Formula & Space group & Method & Incompressibility [GPa] \\
\hline
HfMg2O6V2 & Pnma & r2SCAN+U & 155 \\
B3LiN6Na2Y2 & Pn-3m & r²SCAN & 104 \\
AlBiO6W & Pna21 & r²SCAN & 136 \\
Hf3TaGaC3 & R3m & r²SCAN & 191 \\
BaCHF2 & P-3 & r2SCAN+rVV10 & 53 \\
Ba8Co5Ge7O28 & P1 & r2SCAN+U & 82 \\
Ac4Be3O9 & I213 & r²SCAN & 118 \\
lammerite (As2Cu3O8) & - & r²SCAN & 110 \\